DFT results

- fluorine-terminated m-HfO2(001) with a bridging F density of 7.6 nm⁻², Br atom (bonded to Hf of the surface) of reacted HBr (split into Br (on Hf) and H (on O)), adsorbed at a surface density of 0.95 × 10¹⁴ per cm²: r2SCAN+rVV10 (remark: one of several forms of this termination; the surface is metastable, as it has a lower form; other products may be lower) adsorbate–surface Br–Hf bond length 2.62 Å, height above the topmost non-hydrogen atom of the adsorbate-free surface 1.4 Å